compound; symmetry; system; method; remark; result
Sr2Li2CuAgO4; C2; -; SevenNet-0 (machine-learned potential); -; volume 15.1 Å³ per atom
ZnMoN2; No. 186; -; HSE06; -; computed band gap 0.55 eV
CaFe4Al8; C2/m; neutral B interstitial, 26-atom cell; PBEsol; -; largest shift of a host atom 0.366 Å
L12 Fe3Ge; -; substitutional magnesium on the iron site (Mg_{Fe}), 1 out of 24; PBEsol; -; "density of states within about 0.4 eV of the Fermi level 0.938 states/eV per atom; spin polarisation near the Fermi level -50.78 %; net spin moment of the cell 46.56 μB; largest spin moment on one atom 2.207 μB"
Ca; -; (0001)-oriented slab, ca. 13 Å thick; r2SCAN; -; density of states within about 0.2 eV of the Fermi level 1.165 states/eV per atom
RhPd8; No. 139; -; PET-OMat-S (machine-learned potential); -; bulk modulus 158 GPa
CdHgTe2; P3m1; -; r2SCAN; -; "lattice constant a 4.638 Å; lattice constant c 22.82 Å"
Zr5CSb3; No. 193; neutral zirconium vacancy defect (Vac_{Zr}) (17-fold site), 36-atom host supercell; HSE06; -; density of states within about 0.4 eV of the Fermi level 0.378 states/eV per atom
Pb2CdSnTe4; P2/m; -; r2SCAN; -; "lattice constant a 7.778 Å; lattice constant b 4.513 Å; lattice constant c 7.842 Å; β of the conventional cell 109.5 °"
WPd9Zn2; No. 123; substitutional nickel on the palladium site (Ni_{Pd}) (site 2 of 4), 1 out of 36; r2SCAN; doubtful; net spin moment of the cell 1.774 μB
Ti3Ir2NiInAl2; No. 38; neutral aluminum vacancy defect (Vac_{Al}), 27-atom host supercell, chemical potentials taken from the elemental phases; PBEsol; -; formation energy 3.20 eV
NbCu2Zn3; No. 123; -; r2SCAN+SOC; -; density of states within about 0.4 eV of the Fermi level 0.347 states/eV per atom
ordered CdS0.6Se0.2Te0.2; No. 44; -; mBEEF; -; computed smallest direct gap 1.130 eV
SrZn2Ge2 (100) surface; No. 129; 8.7 Å thick film; r2SCAN; -; work function 3.79 eV
TaWMo14; No. 123; neutral tantalum-on-molybdenum antisite defect (Ta_{Mo}) (site 2 of 5), 32-atom host supercell, chemical potentials taken from the elemental phases; r2SCAN+SOC; doubtful: it includes the strain energy of another functional's geometry; formation energy -0.59 eV
CaMgS2 (001) surface; No. 63; 13.7 Å thick film; SG4; -; computed smallest direct gap 3.072 eV